Computed values

Hf6AuAs2 [P-62m], (10-10) surface, 6.4 Å film / HSE06 / average DOS within approximately ±0.2 eV of the Fermi level: 0.607 states/eV per atom